According to r2SCAN, the (110) surface of W6Mo (C2/m) (8.7 Å film) has a theoretical band gap E_g of 0.00 eV.

At the HSE12s level, the (010) facet of orthorhombic ordered In₀.₈Ga₀.₂Te (Immm, #71) (t_film = 6.1 Å) shows a theoretical band gap E_g of 0.00 eV.

Experimentally, bulk V3AsN (filled Re3B type, Cmcm) has a band gap of 0 eV (a metal, no gap). According to r²SCAN+D3(BJ)-ATM, the (110) facet of orthorhombic V₃AsN (Cmcm, #63) (t_film = 5.9 Å) has a theoretical band gap E_g of 0.00 eV.

At the PBEsol level, the (110) facet of tetragonal Ta₅Ru (P4/mmm, #123) (t_film = 6.8 Å) shows a theoretical band gap E_g of 0.00 eV.